DFT results

At the r²SCANh level, Ba3Se7Th (space group Imm2, #44) shows a calculated band gap of 1.86 eV.